Simulation summary

Crystal  Symmetry  System  Method  Remark  Result
freestanding (001)-oriented monoclinic HfO₂ (P21/c) thin film with a thickness of 4 cation layers  -  H₂O coverage of 2 per 26 Å² on each side  r2SCAN+rVV10  not checked against measurements  change from the bulk in the spacing between cation layers 1 and 2 (counted from the surface, mean of both faces) 1.1 %; change from the bulk in the spacing between cation layers 2 and 3 (counted from the surface, mean of both faces) 0.2 %
a-InGaZnO₄ cooled at a rate of 270 × 10¹² K/s  -  In atom (neighbours O at 2.05, 2.16, 2.20, 2.21, 2.28 and 2.30 Å; nearest metal Zn at 2.73 Å; 4.7 Å from the defect) at an O vacancy (charge +1; the missing O was bonded to 1 In, 1 Ga and 2 Zn; nearest metals Ga at 1.7 Å, In at 2.4 Å, Zn at 2.4 Å, Zn at 2.9 Å and Zn at 3.4 Å)  LAK on r2SCAN geometries  not checked against measurements; a learned potential made the glass; the structure isn't a minimum in HSE06; the isotropic part lacks core polarization; this form is never the stable one in HSE06  isotropic ¹¹⁵In hyperfine coupling 26.0 MHz; principal ¹¹⁵In hyperfine value (smallest in size) 24.2 MHz; principal ¹¹⁵In hyperfine value (middle in size) 24.3 MHz; principal ¹¹⁵In hyperfine value (largest in size) 29.4 MHz
t-ZrO₂:Mg (P42/nmc) with 3.12% Mg on the cation sublattice and 1.56% charge-compensating V_O on the O sublattice  -  Zr₃₁MgO₆₃ SQS supercell, one configuration, matched to the polar phase's (001) plane at -2% biaxial strain, own lowest-energy orientation  r2SCAN+rVV10  -  effective coordination number of Mg 5.5; mean bond length of Mg 2.106 Å; effective coordination number of Zr 6.9; mean bond length of Zr 2.148 Å; effective coordination number of O 3.5; mean bond length of O 2.148 Å
LuGe₂  #63  -  r2SCAN + SOC + Boltzmann transport  the same calculation in r2SCAN missed its lab check  electron mean free path at 295 K, as ρλ over the phonon-limited resistivity (along a) 5.43 nm; electron mean free path at 295 K, as ρλ over the phonon-limited resistivity (along b) 4.91 nm; electron mean free path at 295 K, as ρλ over the phonon-limited resistivity (along c) 5.70 nm; current-weighted electron mean free path at 295 K (along a) 5.80 nm; current-weighted electron mean free path at 295 K (along b) 5.33 nm; current-weighted electron mean free path at 295 K (along c) 6.02 nm
bare, unpassivated (100) MgO  -  Zr atom (bonded to 3 N and 5 C, and to O of the surface) of intact adsorbed ZrCp(NMe2)3, adsorbed at an areal density of 0.71/nm²  PBEsol ΔSCF on r2SCAN+rVV10 geometries  not checked against measurements; a bond of the surface opens; less sure for a transition metal in a compound  core-level Zr 3d5/2 binding-energy shift (relative to Zr bonded to 3 N and 5 C in gaseous ZrCp(NMe2)3) 0.11 eV
a-Al₂O₃ with an OH site density of 7.2 sites/nm²  -  reaction O-H* + Mo(NMe2)4 → O-Mo(NMe2)3* + HNMe2 (Mo(NMe2)4 = tetrakis(dimethylamido)molybdenum) at a full inhibitor layer of aniline (bound by aniline + OH* → C6H6N* + H2O; 4.5 per nm²), 10 Pa gas pressure, 1.11 nm² cell  transition-state theory on HSE06-D3(BJ)//r2SCAN+rVV10  not checked against measurements; from a constrained structure, not a true saddle; its electronic state is in doubt; one patch of a glass that a learned potential made; other bonds change too; the slab has a lower form; with estimated vibrations  log10 of the rate constant of the reaction from the adsorbed state in s⁻¹ (250 °C) -99.3
the reaction CH* + O* → OH* + C* on Ru(10-15)  -  -  r2SCAN+rVV10//rev-vdW-DF2  the same calculation in rev-vdW-DF2 missed its lab check  activation barrier from the separately adsorbed reactants 1.22 eV
first transition state in the aqueous cleavage of the Si-O bond of Si(OPO(OH)2)(OSiH3)2-OSiH3 (a cluster model of SiO2) by HF with H3O⁺  -  3 further explicit waters, etchant at 1 mol/L, its parts already together, associative path; at this point: Si-F forms and H transfer  B3LYP-D4/C-PCM  -  Si-O distance (bond to the leaving group) 1.686 Å; magnitude of the imaginary frequency 177 cm-1; Si-F distance (forming bond) 2.257 Å; angle between the forming bond and the bond to the leaving group 178 degrees
the gas-phase dissociative electron attachment e⁻ + Mn(CO)5 → Mn(CO)4⁻ + CO  -  -  PBE0-D3(BJ)//ωB97X-D3(BJ)  not checked against measurements  thermochemical threshold energy at 0 K -0.31 eV
beta-silicon nitride  -  V_N-Si_N complex, first N site 3-coordinate by Si, mean 1.73 Å, second N site 3-coordinate by Si, mean 1.74 Å, spin-only moments 0 μB (charge +2) and 1 μB (charge +1), charge +1 in a higher-lying local minimum  r2SCAN + one-dimensional multiphonon theory with HSE06 coupling  such values missed their lab check badly, and real capture can be far faster  direct multiphonon capture cross-section at 300 K (hole capture at charge +1) 2.2e-23 cm²
ZrF₄(100) in the β phase  -  ligand transfer F* + SiCl4 → Cl* + SiFCl3, which hands Cl to a top Zr atom (originally bonded to 6 F), periodic surface cell, 1.54 nm² in area  r2SCAN+rVV10  -  zero-point correction to the activation barrier (from the adsorbed state) 0.00 eV; zero-point correction to the transition-state energy (relative to the separated reactants) 0.03 eV; zero-point correction to the adsorption energy before reaction 0.03 eV
the reaction Sc(cyclo[CCHCHCHCH])* → Sc* + cyclo[CCHCHCHCH]* on Al/Sc-terminated Al3Sc(111) precovered with 13.8 Al per nm²  -  1.16 nm² cell  rev-vdW-DF2  this method missed its lab check on clean surfaces' barriers; the surface itself rearranges; DFT didn't follow the whole path  activation barrier from the adsorbed reactant 2.41 eV
gaseous SiI(OMe)3  -  name: iodotrimethoxysilane  binary-encounter-Bethe (BEB) theory on Hartree-Fock orbitals with an ωB97M-V threshold  not checked against measurements  peak total electron-impact ionization cross section 19.7 Å²; electron energy at the peak of the ionization cross section 76 eV
polar orthorhombic (Pca21) HfO2 with Ti on 18.8% of the cation sites  -  stress-free, one quasi-random Hf26Ti6O64 cell, single domain, axis 1 the long one and 3 along the polarization as counted from fluorite  GGA-PBEsol  not checked against measurements  elastic constant C11 285 GPa; elastic constant C22 369 GPa; elastic constant C33 363 GPa; elastic constant C23 109 GPa; elastic constant C13 66 GPa; elastic constant C12 99 GPa
gas-phase reaction Ir(acac)(CO)2 → Ir(acac)(CO) + CO  -  acac: acetylacetonate  RPBE//PBE0-D3(BJ)  not checked against measurements  reaction enthalpy at 298 K 268.1 kJ/mol
the product complex of the gas-phase ligand exchange Cu(P(CH3)3)(acac) + AlH3 → CuH(P(CH3)3) + AlH2(acac)  -  singlet; acac: acetylacetonate  ωB97X-D3(BJ)  -  entropy at 298 K and 1 bar relative to the separated reactants -157.1 J/(mol K); Cu-Al distance (additional bond between the two reactants) 2.40 Å; Cu-Al Mayer bond order (additional bond between the two reactants) 0.41; Cu-H distance (additional bond between the two reactants) 1.66 Å; Cu-H Mayer bond order (additional bond between the two reactants) 0.39; total Hirshfeld charge on the first reactant's atoms 0.30 e
W(110)/m-HfO₂(010)/W(110) stack with 5.6 extra O atoms per nm²  -  O atom (bonded to 1 Al at 1.87 Å, 2 Hf at 2.06 to 2.15 Å and 1 W at 2.59 Å; bonded to the added Al; 1.7 Å into the monoclinic HfO2(010) from the electrode's outer plane) at Al on W's site (in the electrode's outer plane) in a stack  PBEsol ΔSCF on r2SCAN geometries  atoms' shifts narrowly missed their lab check; one small model of the interface; the oxide's binding energies are probably too high  core-level O 1s binding energy (from the Fermi level, calibrated to one measured line) 530.93 eV
Ge dangling bond, two Ge and one Si backbonds, near the SiO₂/Si₀.₂₅Ge₀.₇₅(001) interface with relaxed Si₀.₂₅Ge₀.₇₅  -  0.5 Å into the Si0.25Ge0.75 from interface 2, total charge +1, reaction: Ge-H + H in a bond of the channel → bare Ge + H2  r2SCAN + harmonic transition-state theory  one path at one site in one model; the reactants have a lower arrangement; only H's modes are counted; no tunnelling; the same calculation in HSE06 missed its lab check  kinetic isotope effect on the forward rate, hydrogen over deuterium (at 125 °C) 1.9; kinetic isotope effect on the forward rate, hydrogen over deuterium (at 400 °C) 1.6
gas-phase reaction MoCp2 + HOSiH2OSiH2OH → MoH(OSiH2OSiH2OH)Cp2  -  second reactant: a molecular model of a pair of neighbouring silanols; surface modeled: silica  PBE0-D3(BJ)//ωB97X-D3(BJ)  not checked against measurements  reaction enthalpy at 298 K -125.5 kJ/mol
H₃PO₄-aided aqueous reaction of water with the SiO₂ model cluster Si(OH)₂F-OSiH₃ that breaks the Si–O bond  -  associative attack at 1 molar etchant, with 3 more water molecules included explicitly  ωB97M-V/SMD//B3LYP-D4  this method missed its lab check  Gibbs energy of the reactant complex relative to the separated reactants (25 °C) 30.3 kJ/mol; Gibbs energy of the first transition state relative to the separated reactants (Si-O forms, 25 °C) 49.9 kJ/mol; Gibbs energy of the first intermediate relative to the separated reactants (adduct, 25 °C) 47.8 kJ/mol; Gibbs energy of the second transition state relative to the separated reactants (H transfer, 25 °C) 51.7 kJ/mol; Gibbs energy of the second intermediate relative to the separated reactants (adduct, 25 °C) 50.2 kJ/mol; Gibbs energy of the third transition state relative to the separated reactants (H transfer, 25 °C) 55.8 kJ/mol
gas-phase formation of Pt(CH₂CHCH₂)(SiH₃) and CH₃CHCH₂ from Pt(CH₂CHCH₂)₂ and SiH₄ by silylation  -  -  PW6B95-D3(BJ)//ωB97X-D3(BJ)  not checked against measurements  reaction enthalpy at 298 K 50.8 kJ/mol
gas-phase dissociation PtMe2(cod)⁻ → PtMe(cod) + CH3⁻  -  cod: 1,5-cyclooctadiene  ωB97M-V//ωB97X-D3(BJ)  not checked against measurements; more diffuse functions might bind the anion more; the ion is at best metastable; a dipole-bound anion wouldn't show in this basis  dissociation energy at 0 K 2.80 eV
non-crystalline Ga-Zn oxide of metal composition Ga:Zn = 1:1  -  Zn atom (bonded to 4 O at 1.95 to 2.08 Å) (the higher in coupling of 2 such), pristine, quenched model 2  r2SCAN meta-GGA  such values missed their lab check; a learned potential made the glass  quadrupole coupling C_Q of ⁶⁷Zn 30.7 MHz; field-gradient asymmetry η 0.26
non-crystalline In-Zn oxide of metal composition In:Zn = 1:3  -  Zn atom (bonded to 4 O; 3.10 Å from the defect) at an O vacancy holding two H (charge +2; as one H on metal and a hydroxyl; the missing O was bonded to 2 In and 2 Zn; nearest metals Zn at 1.8 Å, Zn at 2.3 Å, In at 2.5 Å, In at 2.6 Å and Zn at 2.8 Å)  r2SCAN meta-GGA  not checked against measurements; a learned potential made the glass; without the cell's charged background, about 0.2 eV higher per unit of positive charge; with the core hole its sign may differ  initial-state Zn 1s binding-energy shift (relative to its element's mean in the defect-free film) 0.06 eV; initial-state Zn 1s binding-energy shift (relative to the same atom without the defect) -0.09 eV
Ta(HN(CH3)2)(N(CH3)2)4(NH2) adsorbed on N-terminated ε-TaN(10-11)  -  -  RPBE//rev-vdW-DF2  the same calculation in rev-vdW-DF2 missed its lab check  formation energy (against Ta(s), CH4(g), NH3(g) and H2(g)) 10.63 eV
amorphous In-Zn oxide (In:Zn = 5:1)  -  O atom (neighbours In at 2.10 Å (which has 5 O), In at 2.25 Å (4 O), In at 2.41 Å (6 O), In at 2.42 Å (6 O); 2.83 Å from the defect) at an O vacancy (charge +1; the missing O was bonded to 3 In; nearest metals In at 2.1 Å, In at 2.5 Å, In at 2.6 Å, In at 3.1 Å and In at 3.3 Å)  r2SCAN meta-GGA  not checked against measurements; a learned potential made the glass; it may ionize in a larger cell; this form is never the stable one in HSE06  isotropic ¹⁷O hyperfine coupling -75.0 MHz; principal ¹⁷O hyperfine value (smallest in size) -61.0 MHz; principal ¹⁷O hyperfine value (middle in size) -61.0 MHz; principal ¹⁷O hyperfine value (largest in size) -103 MHz
amorphous HfO2 on amorphous SiO2  -  Hf atom (bonded to 6 O at 1.95 to 2.36 Å and 1 F at 2.09 Å; bonded to the added F; 1.4 Å into the amorphous HfO2 from the interface) at an O vacancy with added F (charge -1; 1.6 Å into the amorphous HfO2 from the interface) in a stack  PBEsol ΔSCF on HSE06 geometries  atoms' shifts narrowly missed their lab check; one small model of the interface; includes a wider rearrangement of the stack; atoms move off their sites; the frozen core made Hf's shifts 21% too large in test molecules  core-level Hf 4f binding-energy shift (relative to the mean line inside the amorphous HfO2 without the defect) -0.15 eV; initial-state part of the Hf 4f shift (relative to the mean line inside the amorphous HfO2 without the defect) -0.31 eV; final-state (screening) part of the Hf 4f shift (relative to the mean line inside the amorphous HfO2 without the defect) 0.16 eV
clean (100) surface of silicon with p(2×2) ordering of buckled dimers  -  O atom (in CO; bonded to C) of reacted W(CO)6 (split into C5O5W (on Si) and CO (on Si)), adsorbed at an areal density of 0.85/nm²  r2SCAN ΔSCF on r2SCAN+rVV10 geometries  its lab check passed, but had no case like this; other products may be lower; less sure, as electrons probably drifted into a level that the hole pulls down  core-level O 1s binding energy (from the vacuum level of the adsorbate-free surface, calibrated to one measured line) 538.50 eV
amorphous mixed oxide of indium, gallium and zinc in the atomic proportions 1:2:1  -  H atom (neighbours Zn at 1.94 Å (which has 4 O); nearest O at 2.18 and 2.59 Å) with the most spin in its sphere at interstitial H (charge 0; as H on metal; nearest metals Zn at 1.9 Å, Ga at 2.7 Å, Ga at 3.0 Å, Ga at 3.2 Å and Zn at 3.4 Å)  r2SCAN meta-GGA  a learned potential made the glass; the structure isn't a minimum in HSE06; this form is never the stable one in HSE06  isotropic ¹H hyperfine coupling 1162 MHz; principal ¹H hyperfine value (smallest in size) 1160 MHz; principal ¹H hyperfine value (middle in size) 1163 MHz; principal ¹H hyperfine value (largest in size) 1164 MHz
amorphous mixed oxide of indium, gallium and zinc in the atomic proportions 4:1:1  -  O atom (bonded to 2 Ga and 1 Zn; 2.85 Å from the defect) at an O vacancy (charge 0; the missing O was bonded to 2 In and 2 Ga; nearest metals Ga at 1.5 Å, Ga at 1.7 Å, In at 2.3 Å, In at 2.4 Å and Ga at 3.4 Å)  LAK on r2SCAN geometries  such values missed their lab check; a learned potential made the glass; the structure isn't a minimum in HSE06  quadrupole coupling C_Q of ¹⁷O 3.78 MHz
reaction Ir(EtCp)(chd)(g) + 13/2 N2H4(g) → Ir(s) + 13 HCN(g) + 15 H2(g)  -  chd: 1,3-cyclohexadiene  rev-vdW-DF2  this method missed its lab check, putting depositions too far uphill  electronic reaction energy 15.22 eV; reaction free energy with each gas at 1 bar (200 °C) -2.81 eV; reaction free energy with each gas at 1 bar (300 °C) -5.70 eV; reaction free energy with each gas at 1 bar (400 °C) -8.63 eV
oxygen vacancy with 2 incorporated fluorine atoms near the interface of amorphous SiO₂ on amorphous InGaZnO₄  -  in the amorphous InGaZnO₄, 3.3 Å away from interface 1  r2SCAN meta-GGA  one site in one model; includes a wider rearrangement of the stack; a lower structure may be missing; not checked against measurements  passivation reaction energy (negative if exothermic) exchanging atoms with F2 molecules (Fermi level at mid-gap of amorphous InGaZnO4) -5.52 eV; passivation reaction energy (negative if exothermic) from 2 HF, releasing H2 (Fermi level at mid-gap of amorphous InGaZnO4) 0.11 eV